First-principles data

| crystal | space group | system | functional | remark | result |
|---|---|---|---|---|---|
| WO3 | No. 221 | under uniaxial strain of +1.6% in the [001] direction | WC | - | E_strain 6.912 meV per atom; uniaxial stress (tension positive) 9.688 GPa |
| Ni9Mo2Ti | No. 160 | under uniaxial strain of -1% in the [0001] direction | EAM (force field) | - | E_strain 0.952 meV per atom; uniaxial stress (tension positive) -2.545 GPa |
| MoW4N5 | No. 187 | (0001) plane strained biaxially by +2%, remaining dimensions unchanged | SevenNet-0 (machine-learned potential) | - | E_strain 21.64 meV per atom; mean in-plane stress (negative in compression) 15.86 GPa |
| Ga2CaAs2 | No. 166 | under uniaxial strain of +1% in the [11-20] direction | PET-OMAD-S (machine-learned potential) | - | E_strain 0.645 meV per atom; uniaxial stress (tension positive) 0.925 GPa |
| Al3GaO6 | No. 146 | sheared by +6.75% between the [1-100] and [11-20] axes | DFT-HSE06 | doubtful: it includes the strain energy of another functional's geometry | E_strain 17.52 meV per atom |
| GaIn2ScO6 | No. 146 | (0001)-plane biaxial strain: -3.6% | DFT-PBE | - | E_strain 33.86 meV per atom; mean in-plane stress (negative in compression) -12.82 GPa |
| CuS | No. 131 | under uniaxial strain of -0.5% in the [110] direction | MACE-MPA-0 (machine-learned potential) | - | E_strain 0.027 meV per atom; uniaxial stress (tension positive) -0.101 GPa |
| TiSiO4 | No. 65 | (001)-plane biaxial strain: -0.75% | DFT-PBEsol | - | E_strain 1.674 meV per atom; mean in-plane stress (negative in compression) -3.532 GPa |